We ran DFT-PBEsol on Ta$_2$BS [P6$_3$/mmc] and found that its volume is 13.7 A^3/atom.
We ran DFT-r2SCAN on SrCoAl4 [Cmcm] and found that its volume is 18.6 A^3/atom.
When cubic barium stannate is calculated with HSE06 with spin-orbit coupling where it matters, at 300 K, the electron density-of-states effective mass (HSE06) is 0.21 m_0.
We ran DFT-r2SCAN on Ca3GeO [Pnma] and found that its enthalpy of formation is -1.74 eV/atom.
When the H$_\text{i}$ defect in MgB$_9$N [R$\bar{3}$m] is calculated with DFT-r2SCAN, the binding energy of a single interstitial H atom is -2.37 eV, the change in cell volume induced by one extra hydrogen atom is 2.7 Å^3 and the net cell magnetic moment change ΔM for one added H atom is 1 Bohr magnetons.
When the (100) surface of Ca3Ga2N4 [C2/c] (another cut) is calculated with DFT-r2SCAN, the γ$_{surf}$ is 1.22 J m⁻².
We ran r2SCAN+rVV10 on the (100) face of SrAg$_2$Bi$_2$ intermetallic [P4/nmm] and found that its γ$_{surf}$ is 0.71 J m⁻².
We ran r2SCAN+rVV10 on the (0001) face of Pt$_2$CuSn$_4$ intermetallic [R$\bar{3}$m] and found that its γ$_{surf}$ is 0.51 J m⁻².
We ran r2SCAN+rVV10 on InGeTe3 [R-3] and found that its magnetic moment is 0.00 μB per atom.
We ran r2SCAN+rVV10 on the (20-1) surface of Eu11Zn6Sb12 [C2/m] and found that its γ$_{surf}$ is 0.58 J m⁻².
We ran DFT-HSE06 on PbCdTe$_2$ (lead cadmium telluride) [R$\bar{3}$m] and found that its calculated direct gap E$_g$^dir is 1.44 eV and its calculated band gap with SOC is 0.00 eV.
When Ga4SnSb2Te [I-42m] is calculated with HSE06 with spin-orbit coupling where it matters, at 300 K, the hole density-of-states effective mass (HSE06) is 0.47 m_0.